With r²SCAN+rVV10, we obtain for Ba2CaUS6 [P2_1/c, #14] a shortest U–S bond length of 2.53 Å, a shortest Ca–S bond length of 2.74 Å and a shortest Ba–S bond length of 3.15 Å. With r²SCAN, we obtain for CaWON2 [P1, #1] an energy offset between the first and second valence bands of 0.15 eV. Calculations on Y3BiAs [Pnma, #62] with r²SCAN+rVV10 yield a g(E_F) of 0.65 per eV per atom. With r²SCAN+U shifted to the HSE06 gap, we obtain for ZnCoTeO6 [P-31c, #163] a refractive index at 589 nm (E ⊥ c) of 2.66 and a refractive index n_c at 589 nm of 2.36.